monoclinic Cu2SiS3, (001) in-plane biaxial strain of +3%, no out-of-plane cell relaxation by CHGNet 0.3.0 (machine-learned potential) → elastic strain energy 12.46 meV per atom, avg. in-plane stress (+ = tension) 3.323 GPa
MgZnO2 (P4/nmm), +1.5% uniaxial strain along [100] by rigid-ion Morse (force field) → elastic strain energy 1.705 meV per atom, tension-positive uniaxial stress 3.876 GPa
GaAlB3N5 (R3m, #160), (0001) in-plane biaxial strain of +1.5%, no out-of-plane cell relaxation by MS0 → elastic strain energy 5.841 meV per atom, avg. in-plane stress (+ = tension) 9.091 GPa
In6NP2As3 (P3m1, #156), (0001) in-plane biaxial strain of +1% by N12 → elastic strain energy 1.824 meV per atom, avg. in-plane stress (+ = tension) 1.249 GPa
Na2TlInBr4 (P2/m), +1.5% uniaxial strain along [100] by DFT (r2SCAN) → elastic strain energy 0.355 meV per atom, tension-positive uniaxial stress 0.243 GPa
MgCd4S2Se3 (R3m, #160), -4.5% strain along the [0001] axis, no transverse cell relaxation by DFT (r2SCAN) → elastic strain energy 15.22 meV per atom, tension-positive uniaxial stress -4.057 GPa
TeS2 (P-3m1), -1.5% biaxial strain in the (0001) plane by rev-vdW-DF2 → elastic strain energy 3.810 meV per atom, avg. in-plane stress (+ = tension) -1.698 GPa
CdMgZnSSe2 (Cc), +1.5% uniaxial strain along [010] by DFT (r2SCAN) → elastic strain energy 0.990 meV per atom, tension-positive uniaxial stress 0.853 GPa
Mg3ZnO4 (Pmmm, #47), (001) in-plane biaxial strain of +2.4% by DFT (PBEsol) → elastic strain energy 11.44 meV per atom, avg. in-plane stress (+ = tension) 8.133 GPa
Ge2SSe3 (Cm, #8), (001) in-plane biaxial strain of -3.6% by SevenNet-l3i5+D3(BJ) (machine-learned potential) → elastic strain energy 14.25 meV per atom, avg. in-plane stress (+ = tension) -2.491 GPa
chalcopyrite AgGaTe2, -2.25% strain along the [110] axis, no transverse cell relaxation by MACE-MPA-0 (machine-learned potential) → elastic strain energy 3.171 meV per atom, tension-positive uniaxial stress -1.450 GPa
Mg2CdZn3O6 (P3m1), -0.8% biaxial strain in the (10-10) plane by MACE-MPA-0 (machine-learned potential) → elastic strain energy 1.161 meV per atom, avg. in-plane stress (+ = tension) -2.225 GPa
HfZrO4 (I-4m2), +0.75% biaxial strain in the (001) plane by vdW-DF-C09 → elastic strain energy 1.286 meV per atom, avg. in-plane stress (+ = tension) 1.910 GPa
Cs2PbBr4 (C2/m), +2% biaxial strain in the (010) plane, other dimensions held by r2SCAN+rVV10 → elastic strain energy 3.908 meV per atom, avg. in-plane stress (+ = tension) 0.766 GPa
GaAl2As3 (P3m1, #156), (10-10) in-plane biaxial strain of -1% by DFT (PBEsol) → elastic strain energy 2.191 meV per atom, avg. in-plane stress (+ = tension) -1.482 GPa
ZnSiPSb (Cc, #9), (001) in-plane biaxial strain of +1.5% by PBEsol+D3(BJ) → elastic strain energy 3.250 meV per atom, avg. in-plane stress (+ = tension) 1.540 GPa
AgAlS2 (P3m1), +0.5% biaxial strain in the (10-10) plane by SCAN+rVV10 → elastic strain energy 0.487 meV per atom, avg. in-plane stress (+ = tension) 0.693 GPa
CdMgSTe (Pmm2, #25), (100) in-plane biaxial strain of -2.25% by PET-OMAD-S+D3(BJ) (machine-learned potential) → elastic strain energy 6.300 meV per atom, avg. in-plane stress (+ = tension) -1.704 GPa
NaBaSF (P4/nmm), +1.2% uniaxial strain along [001] by TM → elastic strain energy 0.318 meV per atom, tension-positive uniaxial stress 0.471 GPa
AuAlS2 (P2/c, #13), ε_[001] = +0.75%, uniaxial by r2SCAN+rVV10 → elastic strain energy 0.409 meV per atom, tension-positive uniaxial stress 0.938 GPa
orthorhombic Cu3Ge, ε_[001] = -0.5%, uniaxial by MACE-MPA-0 (machine-learned potential) → elastic strain energy 0.108 meV per atom, tension-positive uniaxial stress -0.552 GPa
zinc blende MgTe, ε_[110] = +1%, uniaxial by AM05 → elastic strain energy 0.974 meV per atom, tension-positive uniaxial stress 0.352 GPa
β-HgS (F-43m, #216), ε_[001] = +0.5%, uniaxial by PET-MAD-S 1.6+D3(BJ) (machine-learned potential) → elastic strain energy 0.018 meV per atom, tension-positive uniaxial stress 0.063 GPa
HfCoNiSi3 (R3m), +1% biaxial strain in the (0001) plane, other dimensions held by PET-OMAD-S (machine-learned potential) → elastic strain energy 2.992 meV per atom, avg. in-plane stress (+ = tension) 3.319 GPa
Ga2TaAsO8 (Cmmm), -2.4% biaxial strain in the (010) plane by r2SCAN+D3(BJ)-ATM+SOC → elastic strain energy 25.01 meV per atom, avg. in-plane stress (+ = tension) -17.28 GPa
MgBe5S2Te4 (P3m1, #156), ε_[0001] = +3%, uniaxial by r2SCAN+SOC → elastic strain energy 7.631 meV per atom, tension-positive uniaxial stress 3.769 GPa
InGa4AlSb6 (P3m1, #156), ε_[11-20] = -4.5%, uniaxial by AM05 → elastic strain energy 14.78 meV per atom, tension-positive uniaxial stress -3.654 GPa
Cu4Ni2Sn3Sb3 (R32, #155), (11-20) in-plane biaxial strain of +3% by HISS (remark: doubtful) → elastic strain energy 11.33 meV per atom
AgCu2PS4 (Pmn21, #31), (001) in-plane biaxial strain of -1.6% by PET-OMat-S (machine-learned potential) → elastic strain energy 3.967 meV per atom, avg. in-plane stress (+ = tension) -2.126 GPa
wurtzite CdTe (P63mc), +4.5% shear strain between [11-20] and [1-100] by mBEEF → elastic strain energy 3.129 meV per atom, τ 0.624 GPa
WAlO4 (C2/m), +1% biaxial strain in the (001) plane by PET-OMAD-S+D3(BJ) (machine-learned potential) → elastic strain energy 2.093 meV per atom, avg. in-plane stress (+ = tension) 3.456 GPa
C54-TiSi2, (010) in-plane biaxial strain of -1% by MACE-MPA-0 (machine-learned potential) → elastic strain energy 3.521 meV per atom, avg. in-plane stress (+ = tension) -4.127 GPa